Computed values

CsRb2K3TeS2Se3 [P1] / DFT-LDA (remark: doubtful: it includes the strain energy of another functional's geometry) / ΔH_mix relative to Rb3K3TeS2Se3 (R3) and Cs3K3TeS2Se3 (R3): 1.681 meV/atom
tetragonal VRb2CsO4 [I-42m, no. 121], at 2.5 GPa / r²SCAN / lowest zone-centre optic mode frequency (negative when imaginary): 38.44 cm-1 / average high-frequency dielectric constant: 2.873 / long-wavelength refractive index n_∞ averaged over polarisation directions: 1.695 / n_e − n_o: 0.004
orthorhombic Cu3Au [Pmm2, no. 25] / HSE (remark: doubtful: it includes the strain energy of another functional's geometry) / ΔH_f: 0.0 eV per atom; vs experiment: Cu3Au (phase not stated): formation enthalpy = -6.84 kcal/mol (298.15 K)
orthorhombic Al2Co2Ta [Fmmm, no. 69] / r²SCAN / cell volume per atom: 14 Å^3/atom
monoclinic GaBiO3 [Cm, no. 8] / rev-vdW-DF2 / cell volume per atom: 13 Å^3/atom
orthorhombic AgRbH2Cl4 [I222, no. 23] / r²SCAN / ΔH_f: -1.0 eV per atom
tetragonal SnMgK2S4 [I-42m, no. 121] / GGA-PBEsol / low-frequency dielectric constant: 8
Ru2Cu2Zn3Cd [Fmmm], +2% biaxial strain in the (001) plane, other dimensions held / r²SCAN / mean nearest-neighbour distance: 2.655 Å / minimum first-shell coordination distance d_min of Zn: 2.655 Å / maximum first-shell Zn–neighbour separation r_max: 2.873 Å
monoclinic ZnSn2PbS4 [Cm, no. 8], +3% biaxial strain in the (100) plane / PET-MAD-S 1.6 (machine-learned potential) / cell volume per atom: 27 Å^3/atom
trigonal GaAlAsBi [P3m1, no. 156], on the lattice of GaAlAsSb / HSE / calculated VBM–CBM gap: 0.0 eV
cubic ordered Zr0.5Ti0.5V2 [F-43m, no. 216] / AM05 / electronic density of states near the Fermi level (within about 0.2 eV): 2.026 states/eV per atom
monoclinic SnCaCl4 [C2/m, no. 12] / DFT-LDA (remark: without LO-TO splitting) / ω_max(Γ): 259 cm-1
InGaPSb [Pmm2], +3% uniaxial strain along [100] / HSE / lattice parameter a: 4.353 Å / unit-cell parameter b: 4.248 Å / c lattice constant: 11.90 Å / calculated density: 5.092 g cm⁻³ / mean nearest-neighbour distance: 2.579 Å / minimum first-shell coordination distance d_min of Sb: 2.629 Å
SnGeBi2Te5 [R3m] / r²SCAN0 / calculated smallest direct gap: 0.987 eV
trigonal ordered ZnS0.25Se0.75 [P3m1, no. 156] / HLE16 / average high-frequency dielectric constant: 4.894 / long-wavelength refractive index n_∞ averaged over polarisation directions: 2.212
tetragonal Mn2BaSb2O [P4/mmm, no. 123], on the lattice of BaMn2As2O / HSE / net magnetic moment μ: 0.0 μ_B/atom